KY₄Ge₅ (001) surface (Pmma, #51); DFT (r2SCAN); γ_surf: 0.04 J/m^2
CuSiP₂ (213) surface (I4̄2d, #122); DFT (r2SCAN); γ_surf: 0.90 J/m^2
Sr4SnSe2S3 (R-3m), (0001) surface; DFT (r2SCAN) (remark: may be polar); γ_surf: 1.62 J/m^2
NaTaPd₆ (001) surface (Pmmn, #59); DFT (r2SCAN); γ_surf: 0.90 J/m^2